At the HSE06 on r2SCAN geometries level, niobium-doped R3m InGaZnO<sub>4</sub> with a dopant concentration of 3.1×10²¹ cm⁻³ (25% of the indium sites) (crystal with Ga and Zn in separate layers, periodic array of neutral dopants, at the undoped r2SCAN lattice, site symmetry 3m, no spin-orbit coupling) (remark: not checked against measurements; another form is close in energy, and other methods may prefer it; unreliable, as the coarse k-mesh may polarize the carriers falsely; its carriers are neither clearly free nor bound) shows an exchange splitting of the valence band maximum (minority minus majority spin) of 0.008 eV.